Calculations on a nanosheet of SbVSe<sub>4</sub> with DFT (PBE) yield a N(E) within ~0.2 eV of E<sub>F</sub> of 0.661 states/eV per atom, a spin polarisation in the vicinity of the Fermi level of 38.60 % and a largest single-site spin moment (m<sub>max</sub>) of 1.136 μ_B.
Calculations on orthorhombic ZrPbH<sub>3</sub> (Cmcm) with PW91 yield a N(E) within ~0.2 eV of E<sub>F</sub> of 0.204 states/eV per atom.